DFT results

According to r2SCAN, erbium incorporated on the indium sublattice in c-In<sub>2</sub>O<sub>3</sub> (Wyckoff 24d, CN = 6 (O), d<sub>avg</sub> = 2.19 Å) (remark: this charge state isn't settled) has an Er–O nearest-neighbour bond length for charge +2 of 2.18 Å and a distance of the Er atom from the lattice site, charge +2 of 0.20 Å.
According to transition-state theory on HSE06-D3(BJ)//r2SCAN+rVV10, the reaction O-H* + Ru(tmm)(CO)3 → O-Ru(CO)3(tmm·H)* (Ru(tmm)(CO)3 = tricarbonyl(trimethylenemethane)ruthenium) at a full inhibitor layer of acetic acid (bound by AcOH + OH* → C2H3O2* + H2O; 4.1 per nm²), less one molecule per cell, on amorphous MoO<sub>3</sub>, OH coverage 4.1 nm⁻² (native MoOx model) (1.46 nm² slab cell, gas phase at 10 Pa) (remark: not checked against measurements; a structure isn't fully relaxed; from a constrained structure, not a true saddle; one patch of a glass that a learned potential made; the reference layer relaxed to a lower form; with estimated vibrations) has an Arrhenius E<sub>a</sub> of the reaction from the adsorbed state at 250 °C of 1.02 eV, a log10 of the first-order rate constant for reaction of the adsorbed species, in s⁻¹, at 250 °C of 3.3, a log10(k_−1/s⁻¹) for the reverse step at 250 °C of 1.7 and a log10(r<sub>fwd</sub> / s⁻¹) per site at 250 °C, reverse reaction neglected of -5.5.
According to scalar-relativistic ωB97M-V, a pair of neutral Kr and Ir atoms in vacuum (lowest state found, referenced to the free atoms) (remark: not checked against measurements) has a two-body interaction energy at 0.8 Å separation of 591.3 eV, a two-body interaction energy at 0.9 Å separation of 364.9 eV and a two-body interaction energy at 1 Å separation of 228.1 eV.
At the PBEsol level, orthorhombic Pca2₁ HfO<sub>2</sub> (film orientation (001), biaxial strain +2%, domain state: single, tensor axes: 1 = long axis, 3 = P direction from the fluorite reference) (remark: not checked against measurements) shows a 33 component of the piezoelectric stress tensor e of -1.98 C/m², a 31 component of the piezoelectric stress tensor e of -2.78 C/m², a 32 component of the piezoelectric stress tensor e of -1.72 C/m², a 15 component of the piezoelectric stress tensor e of -0.56 C/m² and a 24 component of the piezoelectric stress tensor e of 0.50 C/m².
According to PBE0-D3(BJ), gaseous AsF has a total dipole moment of 1.67 D, an ε<sub>HOMO</sub> of -6.84 eV, a calculated energy difference between the LUMO and the HOMO of 4.08 eV, a zero-point vibrational energy of 4.1 kJ/mol, a S° at T = 298 K of 237 J/(mol K) and a wavenumber of the strongest IR-active mode in the harmonic approximation of 688 1/cm.
At the RPBE//rev-vdW-DF2 level, CH<sub>3</sub>CH<sub>2</sub>CH<sub>2</sub>C* → CH<sub>2</sub>CH<sub>2</sub>CH<sub>2</sub>C* + H* on Ir(211) (remark: not checked against measurements) shows a reaction energy at infinite separation of the adsorbed species of -0.37 eV.
At the ωB97M-V//ωB97X-D3(BJ) level, the gas-phase dissociative electron attachment e⁻ + CH2OMe → OCH3 + CH2⁻ (parent molecule: methoxymethyl radical) (remark: not checked against measurements) shows a thermodynamic threshold (T = 0 K) of 3.50 eV.
At the transition-state theory on ωB97M-V//r2SCAN+rVV10 level, MoO2Cl2 adsorbed on a full inhibitor layer of trimethoxy(propyl)silane (bound by Si(nPr)(OMe)3 + H* → SiC5H13O2* + CH4O; 2.0 per nm²), less one molecule per cell, on amorphous TiO<sub>2</sub> surface with an OH density of 4.1 nm⁻² (1.46 nm² slab cell, gas phase at 10 Pa) (remark: not checked against measurements; one patch of a glass that a learned potential made; with estimated vibrations) shows a log₁₀ of the equilibrium fractional surface coverage of the undissociated molecule at 400 °C, reactions excluded of -3.7.
According to PBEsol, the band of the antisymmetric deformation of GeH3 bonded to Ge (2 modes per cell) at the reacting site after the step GeH4(g) → GeH3* + H* (at the two atoms of one dimer (bare Si and bare Ge)) on Si(001)-2×1 with adsorbed H on all spectator sites (cell area 2.4 nm²) (remark: not checked against measurements; the product may have lower forms; rough, from few k-points) has an infrared intensity per cell, sum of the two in-plane polarizations of 87 km/mol.
According to r2SCAN+rVV10, Cu_5/SiO<sub>2</sub>(101) (α-cristobalite, 2.4 OSiMe3 nm⁻², 2.4 OH nm⁻²) (before reaction with the surface) (remark: this method missed its lab check; may include a change of the surface itself; an atom lies within the surface; the flat form isn't level) has an energy of the heaped or upright form less the flat-lying form of -1.20 eV.
According to PBEsol (partly with r2SCAN force constants) + T-matrix and Boltzmann transport, Y on Al's site in zinc-blende AlP (F-43m) (neutral, 1e20 defects/cm³) (remark: the same calculation in r2SCAN missed its lab check; from a small supercell, whose images affect the defect strongly) has a κ<sub>L</sub> (300 K, boundary MFP 20 nm) of 9.47 W/(m K), a κ<sub>L</sub> (300 K, boundary MFP 100 nm) of 17.6 W/(m K) and a κ<sub>L</sub> (300 K, boundary MFP 1000 nm) of 25.8 W/(m K).
According to HISS, Si on the N site (Si<sub>N</sub>) in aluminium nitride (AlN) (spin state with total moment 0 μB for defect charge +5 and 1 μB for defect charge +4, metastable form of the defect at charge +4) (remark: the same atoms are lower as another defect; it has rearranged away from the named sites; one charge is never the lowest (negative U); an unsure charge correction; such values missed their lab check) has a relaxation energy in charge state +5, from the equilibrium geometry of charge state +4 of 2.31 eV and a relaxation energy in charge state +4, from the equilibrium geometry of charge state +5 of 1.60 eV.